When PbVI4 (C2/m, monoclinic) is calculated with r2SCAN+U+rVV10, the electron band mass is 1.60 m_e.
When Rb2Ba2NpO6 (C2/m) is calculated with DFT-r2SCAN, the electron band mass is 14.00 m_e.
When CsKZnH4 (Cmcm, orthorhombic) is calculated with DFT-r2SCAN, the electron band mass is 0.72 m_e.
When IrSe2F (R3m, rhombohedral) is calculated with r2SCAN+rVV10, the electron band mass is 1.50 m_e.